Computed values

compound & symmetry & system & functional & result \\
\hline
CdHgSe$_{2}$ & Cm & - & r2SCAN+rVV10 & mean atoms-in-molecules (AIM) charge on Hg 0.44 e; mean atoms-in-molecules (AIM) charge on Cd 0.81 e; mean atoms-in-molecules (AIM) charge on Se -0.63 e \\
AlFe$_{6}$V & P4/mmm & - & DFT-r2SCAN & maximum ρλ over the transport axes 15.7 ×10⁻¹⁶ Ω m²; spin polarization of the current 63 % \\
Ga$_{2}$Y$_{4}$O$_{9}$ & P2$_{1}$/c & - & DFT-HSE06 & theoretical electronic band gap 5.33 eV \\
C28H32O4S2 & P-1 & - & r2SCAN+rVV10 & C$_{45}$ -3.1 GPa; C$_{46}$ -4.4 GPa; C$_{56}$ 3.8 GPa \\
V$_{4}$SbS$_{8}$ & F$\bar{4}$3m & - & DFT-r2SCAN & n(V 3d) per atom summed over filled states 3.7; occupied V 3d band center relative to the Fermi level -2.32 eV; n(Sb 5s) per atom summed over filled states 1.7; occupied Sb 5s band center relative to the Fermi level -9.66 eV; n(Sb 5p) per atom summed over filled states 2.4; n(S 3p) per atom summed over filled states 4.6 \\
Si7C & P-43m & - & DFT-r2SCAN & Fermi-level density of states 0.024 per eV per atom \\
AlFe$_{2}$Si & P4/mmm & - & DFT-r2SCAN & minimum iron–aluminum bond distance d$_{min}$ 2.40 Å; minimum iron–silicon bond distance d$_{min}$ 2.40 Å \\
Nd2Ir2O7 & Fd-3m & 193Ir Mössbauer spectrum & DFT-r2SCAN & Ir isomer shift δ (vs. Ir metal) -1.25 mm/s \\
Sc$_{4}$NTe$_{3}$ & Cmmm & - & DFT-r2SCAN & Fermi-level density of states 0.59 per eV per atom \\
CdBi$_{2}$Ba$_{3}$O$_{9}$ & P$\bar{3}$m1 & - & DFT-r2SCAN & n(Ba 5p) per atom summed over filled states 5.9; occupied Ba 5p band center relative to the Fermi level -10.86 eV; n(Bi 6s) per atom summed over filled states 0.9; occupied Bi 6s band center relative to the Fermi level -8.73 eV; n(Bi 6p) per atom summed over filled states 1.1; occupied Bi 6p band center relative to the Fermi level -3.94 eV \\
Ru$_{2}$BaO$_{6}$ & Pbam & - & r2SCAN shifted to the HSE06 gap & a-axis refractive index at 589 nm 3.58; index of refraction along b at a wavelength of 589 nm 3.45; refractive index along the c axis at 589 nm 4.75 \\
Al$_{9}$Pt$_{2}$Ba & I4$_{1}$/amd & - & DFT-r2SCAN & atomic volume 17.7 Å³/atom \\
Al$_{2}$Sc$_{2}$Y & Cmcm & - & DFT-r2SCAN & 450 nm reflectance 52 %; 550 nm reflectance 58 %; 633 nm reflectance 58 %; 650 nm reflectance 58 % \\
CdCu$_{2}$GeTe$_{3}$Se & Cm & - & r2SCAN+rVV10 & B/G ratio 2.50; P-wave velocity V$_{P}$ 3.82 km/s; shear wave velocity 1.95 km/s; average elastic wave velocity v$_{m}$ 2.19 km/s; T$_{D}$ 218 K; minimum lattice thermal conductivity 0.48 W/m-K \\
TcPoF6 & C2/m & - & r2SCAN+rVV10 shifted to the HSE06 gap & refractive index extrapolated to infinite wavelength 1.87; ε$_{∞}$ 3.51; refractive index at 589 nm 2.18; Δn(λ → ∞) 0.254; birefringence Δn at 589 nm 0.564; photon energy at which the direct absorption coefficient reaches 1 μm⁻¹ 2.04 eV \\
EuKPS$_{4}$ & Pnma & - & r2SCAN+rVV10 & rate of change of the band gap with pressure -28.9 meV/GPa; theoretical volumetric deformation potential of the energy gap 0.66 eV; theoretical dE_g^dir/d ln V 0.72 eV; normalized volume derivative of the magnetic moment, (V/M)(dM/dV) 0.00; hydrostatic bulk modulus 23.0 GPa \\
Co$_{2}$TlCs$_{3}$F$_{8}$ & P$\bar{3}$m1 & - & DFT-HSE06 & theoretical minimum vertical gap between the valence and conduction bands 5.11 eV; theoretical fundamental gap including spin–orbit effects 5.00 eV \\
ZnRu$_{6}$Nb$_{5}$ & Cmmm & - & DFT-r2SCAN & theoretical electronic band gap 0.00 eV \\
IrFeCaP$_{2}$ & I$\bar{4}$m2 & - & DFT-r2SCAN & Ca 3d partial density of states at the Fermi level per eV per Ca atom 0.26; Fe 3d partial density of states at the Fermi level per eV per Fe atom 1.25; Ir 5d partial density of states at the Fermi level per eV per Ir atom 0.53; P 3p partial density of states at the Fermi level per eV per P atom 0.21 \\
Fr2TlF4 & I4/mmm & - & DFT-r2SCAN & n(Tl 6s) per atom summed over filled states 1.3; occupied Tl 6s band center relative to the Fermi level -4.42 eV; n(Tl 6p) per atom summed over filled states 0.6; occupied Tl 6p band center relative to the Fermi level -5.48 eV; n(F 2p) per atom summed over filled states 5.7; occupied F 2p band center relative to the Fermi level -4.11 eV \\
SnTe$_{2}$S$_{6}$ & C2/m & - & r2SCAN with spin–orbit coupling & magnitude of the valence-band spin splitting 0.00 meV; linear-in-k valence-band spin-splitting parameter 0.00 eV Å; spin-orbit-induced spin splitting in the conduction band 0.00 meV; spin-splitting parameter α of the conduction band 0.00 eV Å \\
Rh$_{5}$Fe$_{4}$Mg & P4/mmm & - & DFT-r2SCAN & ε″ (interband, 0.5 eV) 34; ε″ (interband, 0.75 eV) 21; ε″ (interband, 1 eV) 20; ε″ (interband, 1.25 eV) 25; ε″ (interband, 1.5 eV) 29; ε″ (interband, 2 eV) 29 \\
Nb12Al3Sb & Pmmm & - & DFT-r2SCAN & Fermi-level density of states 1.29 per eV per atom \\
VTiSi & Pnma & - & DFT-r2SCAN & color coordinate L* 76; CIELAB a* 1; b* value 1; colour coordinate C* (CIELAB) 1 \\